Computed values

Ge3Si5 (R3m), +1.6% uniaxial strain along [0001], other dimensions held; Tersoff (force field) (remark: without LO-TO splitting); highest-frequency Γ mode without LO–TO splitting: 504 cm⁻¹
GaAl2BaSi (I4mm); HSE06 hybrid DFT (remark: without LO-TO splitting); highest-frequency Γ mode without LO–TO splitting: 318 cm⁻¹
Sn4SiGe5 (R3m), at 1 GPa; DFT (PBEsol) (remark: without LO-TO splitting); highest-frequency Γ mode without LO–TO splitting: 362 cm⁻¹
NaCsSe (P-6m2); vdW-DF-cx (remark: without LO-TO splitting); highest-frequency Γ mode without LO–TO splitting: 216 cm⁻¹
yttrium sulfofluoride (Pnma), -3% biaxial strain in the (001) plane; r²SCAN+D3(BJ) (remark: without LO-TO splitting); highest-frequency Γ mode without LO–TO splitting: 484 cm⁻¹
Pb4Se2STe (Cm), +2% uniaxial strain along [001]; DFT (PBEsol) (remark: without LO-TO splitting); highest-frequency Γ mode without LO–TO splitting: 172 cm⁻¹
TiGeSi2O8 (Immm), -1.6% biaxial strain in the (001) plane; r²SCAN+D3(BJ) (remark: without LO-TO splitting); highest-frequency Γ mode without LO–TO splitting: 945 cm⁻¹
Ni2CuW (I-4m2), on the lattice of WPtNi2; EAM (force field) (remark: without LO-TO splitting); highest-frequency Γ mode without LO–TO splitting: 242 cm⁻¹
CuAl2-type iron hemiboride, at 4 GPa; MACE-MPA-0 (machine-learned potential) (remark: without LO-TO splitting); highest-frequency Γ mode without LO–TO splitting: 535 cm⁻¹
WC-type zirconium monosulfide (P-6m2), +2% biaxial strain in the (10-10) plane, other dimensions held; GFN1-xTB (tight binding) (remark: without LO-TO splitting); highest-frequency Γ mode without LO–TO splitting: 188 cm⁻¹
Ni2TiSi2 (I4/mmm); r2SCAN meta-GGA (remark: without LO-TO splitting); highest-frequency Γ mode without LO–TO splitting: 554 cm⁻¹
WIn6O12 (R-3), -1.2% uniaxial strain along [0001]; r2SCAN meta-GGA (remark: without LO-TO splitting); highest-frequency Γ mode without LO–TO splitting: 828 cm⁻¹
TiWSi3C5 (P3m1); HISS (remark: doubtful: the cell's symmetry or starting geometry may have kept it from a lower structure; without LO-TO splitting); highest-frequency Γ mode without LO–TO splitting: 867 cm⁻¹
Al2GaP2Sb (Imm2); PET-OMAD-S+D3(BJ) (machine-learned potential) (remark: without LO-TO splitting); highest-frequency Γ mode without LO–TO splitting: 428 cm⁻¹
ZrSi2CGe2 (Imm2), -3% biaxial strain in the (100) plane; r2SCAN meta-GGA (remark: without LO-TO splitting); highest-frequency Γ mode without LO–TO splitting: 704 cm⁻¹
CoSb2-type iridium dinitride, -1.2% uniaxial strain along [010]; SevenNet-l3i5 (machine-learned potential) (remark: without LO-TO splitting); highest-frequency Γ mode without LO–TO splitting: 819 cm⁻¹
MoBa3O6 (C2/m); SevenNet-l3i5 (machine-learned potential) (remark: without LO-TO splitting); highest-frequency Γ mode without LO–TO splitting: 723 cm⁻¹
TaSeS (P2/m); r²SCAN+rVV10 (remark: without LO-TO splitting); highest-frequency Γ mode without LO–TO splitting: 354 cm⁻¹
AgTi2ZrN (P4/mmm); r2SCAN meta-GGA (remark: without LO-TO splitting); highest-frequency Γ mode without LO–TO splitting: 612 cm⁻¹
Zn5STe4 (Imm2); r2SCAN meta-GGA (remark: without LO-TO splitting); highest-frequency Γ mode without LO–TO splitting: 294 cm⁻¹
yttrium orthoniobate (Cmcm); r2SCAN meta-GGA (remark: without LO-TO splitting); highest-frequency Γ mode without LO–TO splitting: 891 cm⁻¹; vs experimental value: YNbO4 (M fergusonite (monoclinic), C2/c): highest zone-centre phonon = 832 cm⁻¹ (Raman-active modes only, Raman spectroscopy)
CdLi2SiSe2Te2 (C2); DFT (PBEsol) (remark: without LO-TO splitting); highest-frequency Γ mode without LO–TO splitting: 419 cm⁻¹
Sn4Mn (Im-3m); r2SCAN meta-GGA (remark: without LO-TO splitting); highest-frequency Γ mode without LO–TO splitting: 225 cm⁻¹
PdMn2Hf3 (P4/mmm); SevenNet-0 (machine-learned potential) (remark: without LO-TO splitting); highest-frequency Γ mode without LO–TO splitting: 188 cm⁻¹
La2AsTe (P4/mmm), on the lattice of La2AsSe; HSE06 hybrid DFT (remark: without LO-TO splitting); highest-frequency Γ mode without LO–TO splitting: 206 cm⁻¹
Al5P4Sb (R3m), +1% biaxial strain in the (0001) plane; DFT (PBEsol) (remark: without LO-TO splitting); highest-frequency Γ mode without LO–TO splitting: 441 cm⁻¹
PdV2BaO8 (P-3), -2% biaxial strain in the (11-20) plane; DFT (PBEsol) (remark: without LO-TO splitting); highest-frequency Γ mode without LO–TO splitting: 936 cm⁻¹
α-cristobalite germanium(IV) oxide, +3% biaxial strain in the (110) plane; r²SCAN+D3(BJ)-ATM (remark: without LO-TO splitting); highest-frequency Γ mode without LO–TO splitting: 950 cm⁻¹; vs experimental value: unstrained GeO2 (rutile, P42/mnm): highest zone-centre phonon = 870 cm⁻¹ (B2g Raman)
MoZnCdMgO6 (R3); DFT (PBEsol) (remark: without LO-TO splitting); highest-frequency Γ mode without LO–TO splitting: 784 cm⁻¹
Ga3AgSc2 (P3m1), on the lattice of Sc2CuGa3; r2SCAN meta-GGA (remark: without LO-TO splitting); highest-frequency Γ mode without LO–TO splitting: 267 cm⁻¹
Pb2CaSrTeS3 (Pm); DFT (PBEsol) (remark: without LO-TO splitting); highest-frequency Γ mode without LO–TO splitting: 223 cm⁻¹
Ga5N2P2As (Imm2); DFT (PBEsol) (remark: without LO-TO splitting); highest-frequency Γ mode without LO–TO splitting: 497 cm⁻¹